DFT results

antiferrodistortive SrTiO₃, Au_{Ti} center, charge -2, spin 1/2, about C1 symmetry, nucleus: Ti with 6 O at 1.81 to 2.03 Å, 3.92 Å from the atom with the most spin; HSE06 (remark: hardly checked against measurements for such a metal; this charge is never the stable one; some of the distortion may be the host's own); principal ⁴⁷Ti hyperfine value (smallest in size): -6.45 MHz; principal ⁴⁷Ti hyperfine value (middle in size): -6.68 MHz; principal ⁴⁷Ti hyperfine value (largest in size): -10.0 MHz; core-polarization part of the isotropic ⁴⁷Ti hyperfine coupling: 1.54 MHz
beta-Si₃N₄, (C_{Si} + Ti_{Si}) complex, charge +1, spin 1/2, about C1 symmetry, nucleus: Ti with 4 N at 1.85 to 1.97 Å, part of the defect, 3.33 Å from the atom with the most spin; HSE06 (remark: transition-metal guests' couplings missed their lab check); principal ⁴⁷Ti hyperfine value (smallest in size): 0.49 MHz; principal ⁴⁷Ti hyperfine value (middle in size): 0.65 MHz; principal ⁴⁷Ti hyperfine value (largest in size): 0.83 MHz; core-polarization part of the isotropic ⁴⁷Ti hyperfine coupling: -0.12 MHz